DFT results

crystal; space group; method; volume [Å³ per atom]
Cs3CrF6; C2/m, no. 12; r2SCAN+U; 20.8